With HSE06, we obtain for WP2 [C2/m] (remark: doubtful: the average over energy may be far from the value at the Fermi level itself, and can even change the other way) a density of states within about 0.4 eV of the Fermi energy of 0.218 states/eV per atom.
With MVS, we obtain for Lu₂Cu₂SrPbSe₆ [Amm2] an effective mass of electrons of 0.59 m0.